Task: estimate the PBE force theorem, Monte Carlo result for Mn₅Ni₈Cu₃Ga₄ [I4mm] (transition: Curie).
Answer: Curie temperature from the magnetic force theorem 559 K